- amorphous GaZnO_x (Ga/Zn = 1/1), Ga atom (neighbours O at 1.80, 1.82, 1.85 and 1.98 Å; nearest metal Ga at 2.72 Å; 2.71 Å from the defect) at an O vacancy (charge +2; the missing O was bonded to 2 Ga and 1 Zn; nearest metals Ga at 2.7 Å, Ga at 3.2 Å, Ga at 3.3 Å, Zn at 3.4 Å and Ga at 3.5 Å): HSE06 ΔSCF on r2SCAN geometries (remark: not checked against measurements; a learned potential made the glass; includes a lasting rearrangement of the glass; without the cell's charged background, about 0.2 eV higher per unit of positive charge) core-level Ga 2p binding-energy shift (relative to its element's mean in the defect-free film) 0.61 eV